First-principles data

[DFT-PBEsol] Ta₄LiNa₃O₁₂ [R32, rhombohedral]: energy of mixing from LiTaO3 and NaTaO3 in the R-3c structure = 12.53 meV/atom